With r2SCAN+rVV10, we obtain for a freestanding sheet of Ca2MnI6 [No. 162] (layer count 2) a mean distance to the nearest neighbour of 2.976 Å, a height between the outermost atoms of 10.44 Å and a mean spacing of the layers of 6.975 Å.
Calculations on a C atom occupying a B lattice site (C_B) (9-fold site) in ZrNbB2 [No. 5] (1 in every 14 substituted) with DFT (PBEsol) yield a substitution energy of 0.87 eV.
With MS-B86bl, we obtain for Ca2Rh2In7Sn [No. 8] (distant dopant pair) a density of states within about 0.4 eV of the Fermi level of 0.270 states/eV per atom.
With PBEsol+DMFT, we obtain for the (001) FePt2 surface [No. 141] (17.2-Å-thick slab) a largest lasting moment of a d shell in the paramagnet of 3.021 μB and a largest instantaneous moment of a d shell of 3.133 μB.